Formula & Space group & System & Method & Remark & Surface energy relative to the bulk and H2 molecules [J/m²] \\
\hline
(11$\bar{2}$0) R8 Si surface & - & 16.4 Å slab, dangling bonds saturated with H & PET-OMAD-S (machine-learned potential) & - & 0.171 \\
(010) Si$_{3}$Ge surface & Cc & 13.5 Å slab, dangling bonds saturated with H & DFT (PBE) & - & 0.122 \\
(110) 3C-SiC surface & - & 6.2 Å slab, dangling bonds saturated with H & DFT (PBEsol) & - & -0.032 \\
(10$\bar{1}$0) 2H-SiGe surface & - & 13.6 Å slab, dangling bonds saturated with H & DFT (PBEsol) & - & 0.246 \\
(100) GeSi$_{5}$ surface & Imm2 & 5.8 Å slab, dangling bonds saturated with H & SCAN & doubtful: it includes the strain energy of another functional's geometry & 0.155 \\
(111) diamond-cubic Ge surface & - & 10.0 Å slab, dangling bonds saturated with H & DFT (PBE) & - & 0.274 \\
(100) Si$_{3}$GeSn$_{2}$ surface & Imm2 & 6.2 Å slab, dangling bonds saturated with H & DFT (PBE) & - & 0.209 \\
(11$\bar{2}$0) SnSi$_{2}$Ge$_{3}$ surface & P3m1 & 4.1 Å slab, dangling bonds saturated with H & r2SCAN meta-GGA & - & 0.219 \\
(0001) SnGe surface & R$\bar{3}$m & 14.4 Å slab, dangling bonds saturated with H & DFT-LDA & - & 0.301 \\
SiSn & Pmma & (001) surface, 12.1 Å film, hydrogen-capped & MACE-MPA-0 (machine-learned potential) & - & 0.874 \\
Si2GeSn & P3m1 & (11-20) surface, 8.2 Å film, hydrogen-capped & SevenNet-l3i5 (machine-learned potential) & - & 0.330 \\
cubic diamond (C) & - & (110) surface, 5.1 Å slab, dangling bonds saturated with H & DFT (PBE) & - & -0.805 \\